Computed values

| formula | system | method | shortest Nb–Cl bond length (central atom to ligand) [Å] | max. central atom-ligand distance d(Nb-Cl) [Å] | r(Nb-N) [Å] | smallest ∠(Cl–Nb–Cl) [°] | largest ∠Cl–Nb–Cl [°] | Cl-Nb-N bond angle (min.) [°] |
|---|---|---|---|---|---|---|---|---|
| gaseous NbCl5(NCMe)⁺ | doublet, cation of: (acetonitrile)pentachloroniobium | ωB97X-D3(BJ) | 2.210 | 2.439 | 2.277 | 63 | 153 | 80 |